DFT results

r2SCAN meta-GGA gives a (100) film of SrPd2P4 (about 10 Å thick (on the ordered crystal's own axes), with As for the outermost P) an electronic density of states near the Fermi level (within about 0.2 eV) of 0.155 states/eV per atom.
GGA-PBEsol gives Pd6Au5Zn (space group Immm) an E_f of -0.17 eV/atom.
AM05 predicts that a Ga-for-In substitution (Ga_In) (next to 3 As and 1 P) in In2Al4P3As3 (space group P3m1) (1 in 8) (remark: doubtful: it includes the strain energy of another functional's geometry) has a substitutional energy of -0.48 eV.
GGA-PBEsol predicts that a neutral Co vacancy defect (Vac_Co) in IrCo (space group I41/amd) (36-atom cell) has an electronic density of states near the Fermi level (within about 0.4 eV) of 1.282 states/eV per atom, a spin polarization near EF of -15.03 % and a max. atomic spin moment ms of 0.928 μ_B.
DFT-LDA gives a (001)-oriented surface of CaLa2Zn (space group Immm) (6.1 Å film) a calculated band gap of 0.00 eV.
r2SCAN meta-GGA gives a neutral S vacancy defect (Vac_S) (site 1 of 4) in InGa3S4 (space group R3m) (32-atom cell, from the pure elements) (remark: doubtful: it includes the strain energy of another functional's geometry) a formation energy of 3.44 eV.
HSE06 hybrid DFT gives a two-dimensional crystal of HgTeSe2 a calculated maximum gap around the Fermi energy of 2.185 eV and a calculated HOMO-LUMO gap of 2.185 eV.
r2SCAN meta-GGA predicts that a neutral Ti vacancy in Hf2Ti2VN5 (space group R-3m) (40-atom cell, from the pure elements) (remark: doubtful) has a formation energy of 2.68 eV.